crystal  symmetry  system  functional  surface energy γ [J m⁻²]
gallium niobate  C2/m  (110) surface, 7.2 Å film  DFT (PBEsol)  0.6